Computed values

| crystal | space group | case | functional | remark | result |
|---|---|---|---|---|---|
| 4H-SiC | - | Cl_{C}-Al_{Si} pair, 4H polytype, charge -1, spin 1/2, on the hexagonal site of C and the quasi-cubic site of Si, about C1 symmetry, nucleus: C with 4 Si at 1.84 to 1.90 Å, 1.84 Å from the atom with the most spin | r2SCAN on HSE06 geometries | in a test radical the isotropic part was over 25% off the all-electron value | isotropic ¹³C hyperfine coupling a 37.0 MHz; axial ¹³C hyperfine coupling b (A∥ = a + 2b) 1.91 MHz |
| pristine Ir(111) | - | O atom (in C2CoNO3; bonded to N) of reacted Co(CO)3(NO) (split into C2CoNO3 (on Ir) and CO (on Ir)), coverage 0.98 per nm² | r2SCAN ΔSCF on r2SCAN+rVV10 geometries | its lab check passed, but had no case like this; other products may be lower | core-level O 1s binding energy (from the Fermi level, calibrated to one measured line) 531.30 eV |
| CoSi2 | - | close-packed A-step edge (square microfacet) on the (111) face, fluorite structure, unreconstructed, one layer high | DFT (PBEsol) | not checked against measurements; not resolved from the numerical error | step-step repulsion coefficient A (in an energy per length of A/w² for terraces of width w) 553 meV Å |
| HfZrO4 | Pc | W_{Hf}-Ga_{Hf} pair, polar orthorhombic phase, Hf and Zr in alternate (001) planes, charge +1 | r2SCAN meta-GGA | such values missed their lab check | initial-state O 1s binding-energy shift from the perfect crystal (one atom 3.8 Å from the defect's centre) -0.01 eV |
| amorphous In-Ga-Zn-O (In:Ga:Zn = 3:1:1) | - | O atom (bonded to 2 In and 1 Ga; 3.55 Å from the defect) at an O vacancy with one H 4.0 Å away (charge -1; as H on metal; the missing O was bonded to 2 In and 2 Zn; the metals nearest to the vacant site are Ga at 1.6 Å, In at 1.6 Å, Zn at 2.1 Å, Ga at 3.2 Å and Zn at 3.4 Å) | LAK on r2SCAN geometries | such values missed their lab check; a learned potential made the glass; it may ionize in a larger cell; metals trap two of the electrons, and in HSE06 such forms are almost never as stable as charge +1 | quadrupole coupling C_Q of ¹⁷O 4.98 MHz |
| amorphous phase of MgSiO3 | - | reaction Mg-O + NH3 → Mg-NH2 + H-O of one molecule with one Mg-O bond, at one 1.91 Å bond picked for a low transition state, with the attacked Mg bonded to 5 O, and the leaving O to 1 Si and 2 Mg at angles of 88° and 170° to the bond, with the molecule beside it, before it reacts | r2SCAN+rVV10 | a learned potential made the glass; other bonds change too | Bader charge of the attacked Mg 1.72 e; Bader charge of the leaving O -1.64 e; Bader charge of the molecule's N -1.32 e; Bader charge of the transferred H 0.47 e |
| polar Pca2₁ HfO2 with anion-site N at 3.12% and charge-compensating O vacancies at 1.56% of the O sites | - | (001) film at -2% biaxial strain, Hf32O61N2 cell, uniform polarization reversal with oxygen crossing the cation planes, through Pbcm | DFT-LDA | the same calculation in r2SCAN+rVV10 missed its lab check; real films switch at far lower fields | intrinsic coercive field from the path's steepest slope (forward) 23.3 MV/cm; intrinsic coercive field from the path's steepest slope (backward) 22.7 MV/cm |
| amorphous gallium-zinc oxide (2:1 Ga:Zn) | - | O atom (bonded to 1 Ga and 2 Zn; 1.66 Å from the defect) at interstitial H (charge +1; as a hydroxyl; nearest metals Ga at 2.4 Å, Zn at 2.5 Å, Ga at 2.5 Å, Ga at 2.6 Å and Zn at 3.3 Å) | r2SCAN meta-GGA | such values missed their lab check; a learned potential made the glass; the sign means little, as η is near 1 | quadrupole coupling C_Q of ¹⁷O 3.73 MHz; field-gradient asymmetry η 0.99 |